Computed values

Ru4Zr5Sc (P4/mmm, no. 123), sodium atom occupying a zirconium lattice site (Na(Zr)) (site 3 of 3), 1 in 20 / OFR2 (remark: doubtful: it includes the strain energy of another functional's geometry) / substitution energy 2.69 eV